monoclinic Co2As2O7 (cobalt(II) pyroarsenate) (#14)
functional: DFT (r2SCAN)
overpotential for the oxygen evolution reaction (OER): 0.30 V
ΔG_O* − ΔG_OH*: 1.53 eV
OH adsorption free energy: 1.38 eV
absolute difference between 1.6 eV and the free energy change of the OH-to-O step: 0.07 eV

double perovskite Ba2CoO6W
functional: r²SCAN+U
overpotential for the oxygen evolution reaction (OER): 0.52 V
ΔG_O* − ΔG_OH*: 1.66 eV
OH adsorption free energy: 0.12 eV
absolute difference between 1.6 eV and the free energy change of the OH-to-O step: 0.06 eV

trirutile Cr2O6W, face: (1 0 0)
functional: r²SCAN+U
overpotential for the oxygen evolution reaction (OER): 0.81 V
ΔG_O* − ΔG_OH*: 1.27 eV
OH adsorption free energy: 0.29 eV

trirutile Cr2MoO6, face: (1 0 0)
functional: r²SCAN+U
overpotential for the oxygen evolution reaction (OER): 0.46 V
ΔG_O* − ΔG_OH*: 1.63 eV
OH adsorption free energy: 0.20 eV

orthorhombic Mn2O3 (dimanganese trioxide) (#61)
functional: r²SCAN+U
overpotential for the oxygen evolution reaction (OER): 0.76 V
ΔG_O* − ΔG_OH*: 1.99 eV
OH adsorption free energy: 0.38 eV
absolute difference between 1.6 eV and the free energy change of the OH-to-O step: 0.39 eV

tetragonal GeO6TiV (#102)
functional: r²SCAN+U
overpotential for the oxygen evolution reaction (OER): 0.71 V
ΔG_O* − ΔG_OH*: 1.94 eV
OH adsorption free energy: 0.52 eV
absolute difference between 1.6 eV and the free energy change of the OH-to-O step: 0.34 eV

monoclinic B6CuNa5Nd4O18 (#8)
functional: DFT (r2SCAN)
overpotential for the oxygen evolution reaction (OER): 0.74 V
ΔG_O* − ΔG_OH*: 1.97 eV
OH adsorption free energy: 0.24 eV
absolute difference between 1.6 eV and the free energy change of the OH-to-O step: 0.37 eV

monoclinic iron(III) arsenate
functional: DFT (r2SCAN)
overpotential for the oxygen evolution reaction (OER): 0.75 V
ΔG_O* − ΔG_OH*: 1.98 eV
OH adsorption free energy: 1.65 eV
absolute difference between 1.6 eV and the free energy change of the OH-to-O step: 0.38 eV

orthorhombic (VO)2P2O7 (divanadyl pyrophosphate) (#60)
functional: r²SCAN+U
overpotential for the oxygen evolution reaction (OER): 1.18 V
ΔG_O* − ΔG_OH*: 0.87 eV
OH adsorption free energy: 0.76 eV
absolute difference between 1.6 eV and the free energy change of the OH-to-O step: 0.73 eV

tetragonal CrFeGaO4 (#91)
functional: r²SCAN+U
overpotential for the oxygen evolution reaction (OER): 0.95 V
ΔG_O* − ΔG_OH*: 0.78 eV
OH adsorption free energy: 0.34 eV
absolute difference between 1.6 eV and the free energy change of the OH-to-O step: 0.82 eV

YFeWO6 (Pna21), u: Fe 0 W 0
functional: r²SCAN+U with 0 eV on Fe and 0 eV on W
overpotential for the oxygen evolution reaction (OER): 0.74 V
ΔG_O* − ΔG_OH*: 1.97 eV
OH adsorption free energy: 0.34 eV

ferberite (ferrous tungstate) (#13), u: Fe 1
functional: r²SCAN+U with 1 eV on Fe
overpotential for the oxygen evolution reaction (OER): 0.89 V
ΔG_O* − ΔG_OH*: 2.12 eV
OH adsorption free energy: 0.51 eV

rhombohedral CoMnO2 (#166), u: Mn 3.7
functional: r²SCAN+U with 3.7 eV on Mn
overpotential for the oxygen evolution reaction (OER): 0.57 V
ΔG_O* − ΔG_OH*: 1.80 eV
OH adsorption free energy: 1.38 eV

orthorhombic CoO4Zn3 (#31), u: Co 3.3
functional: r²SCAN+U with 3.3 eV on Co
overpotential for the oxygen evolution reaction (OER): 0.86 V
ΔG_O* − ΔG_OH*: 2.09 eV
OH adsorption free energy: 0.63 eV

tetragonal FeNi4O5 (#87)
functional: r²SCAN+U
overpotential for the oxygen evolution reaction (OER): 0.86 V
ΔG_O* − ΔG_OH*: 2.09 eV
OH adsorption free energy: 0.39 eV

wolframite-type manganese(II) molybdate
functional: r²SCAN+U
overpotential for the oxygen evolution reaction (OER): 0.94 V
ΔG_O* − ΔG_OH*: 2.17 eV
OH adsorption free energy: 1.21 eV
absolute difference between 1.6 eV and the free energy change of the OH-to-O step: 0.57 eV

LiLa2RuO6 (P21/c)
functional: DFT (r2SCAN)
overpotential for the oxygen evolution reaction (OER): 0.70 V
ΔG_O* − ΔG_OH*: 1.36 eV
OH adsorption free energy: 0.14 eV

triclinic CaCo3O12V4 (#1)
functional: r²SCAN+U
overpotential for the oxygen evolution reaction (OER): 1.73 V

triclinic CoO7Ti3 (#2)
functional: DFT (r2SCAN)
overpotential for the oxygen evolution reaction (OER): 0.94 V
OH adsorption free energy: 0.63 eV
absolute difference between 1.6 eV and the free energy change of the OH-to-O step: 0.57 eV

monoclinic MnMoO6Sr2 (#14)
functional: r²SCAN+U
overpotential for the oxygen evolution reaction (OER): 1.02 V
ΔG_O* − ΔG_OH*: 1.37 eV
OH adsorption free energy: -0.91 eV
absolute difference between 1.6 eV and the free energy change of the OH-to-O step: 0.23 eV

tetragonal ferrous chromite
functional: r²SCAN+U
overpotential for the oxygen evolution reaction (OER): 0.86 V
ΔG_O* − ΔG_OH*: 1.38 eV
OH adsorption free energy: -0.05 eV

NiW2O6 (P42/mnm)
functional: r²SCAN+U
overpotential for the oxygen evolution reaction (OER): 1.83 V
ΔG_O* − ΔG_OH*: 0.07 eV
OH adsorption free energy: -0.60 eV
absolute difference between 1.6 eV and the free energy change of the OH-to-O step: 1.53 eV

double perovskite CoO6Sr2U, u: Co 3.3
functional: r²SCAN+U with 3.3 eV on Co
overpotential for the oxygen evolution reaction (OER): 0.68 V
ΔG_O* − ΔG_OH*: 1.91 eV
OH adsorption free energy: 0.66 eV

monoclinic Cm2MoO6 (#13)
functional: r²SCAN+U
overpotential for the oxygen evolution reaction (OER): 0.80 V
ΔG_O* − ΔG_OH*: 2.03 eV
OH adsorption free energy: 1.81 eV
absolute difference between 1.6 eV and the free energy change of the OH-to-O step: 0.43 eV

tetragonal Mg2MnNiO4 (#123), u: Mn 0
functional: r²SCAN+U with 0 eV on Mn
overpotential for the oxygen evolution reaction (OER): 0.33 V
ΔG_O* − ΔG_OH*: 1.56 eV
OH adsorption free energy: 0.37 eV

orthorhombic CrVO4 (chromium(III) vanadate) (#74)
functional: r²SCAN+U
overpotential for the oxygen evolution reaction (OER): 0.69 V
ΔG_O* − ΔG_OH*: 0.96 eV
OH adsorption free energy: 0.97 eV

rhombohedral NiO3Pt (#148)
functional: r²SCAN+U
overpotential for the oxygen evolution reaction (OER): 1.01 V
ΔG_O* − ΔG_OH*: 2.24 eV
OH adsorption free energy: 1.57 eV

tetragonal GaO6RuSr2 (#87)
functional: DFT (r2SCAN)
overpotential for the oxygen evolution reaction (OER): 0.71 V
ΔG_O* − ΔG_OH*: 1.03 eV
OH adsorption free energy: 0.40 eV
absolute difference between 1.6 eV and the free energy change of the OH-to-O step: 0.57 eV

rhombohedral HfMnO3 (#148)
functional: r²SCAN+U
overpotential for the oxygen evolution reaction (OER): 0.54 V
ΔG_O* − ΔG_OH*: 1.77 eV
OH adsorption free energy: 0.93 eV
absolute difference between 1.6 eV and the free energy change of the OH-to-O step: 0.17 eV

Ba6SrNi2W3O18 (P-3m1)
functional: DFT (r2SCAN)
overpotential for the oxygen evolution reaction (OER): 0.55 V
ΔG_O* − ΔG_OH*: 1.78 eV
OH adsorption free energy: 0.93 eV
absolute difference between 1.6 eV and the free energy change of the OH-to-O step: 0.18 eV

delafossite CuO2Rh (#166)
functional: DFT (r2SCAN)
overpotential for the oxygen evolution reaction (OER): 0.43 V
ΔG_O* − ΔG_OH*: 1.34 eV
OH adsorption free energy: 0.40 eV
absolute difference between 1.6 eV and the free energy change of the OH-to-O step: 0.26 eV

UTaO5 (Pbcm)
functional: r²SCAN+U
overpotential for the oxygen evolution reaction (OER): 0.86 V
ΔG_O* − ΔG_OH*: 1.28 eV
OH adsorption free energy: 1.01 eV
absolute difference between 1.6 eV and the free energy change of the OH-to-O step: 0.32 eV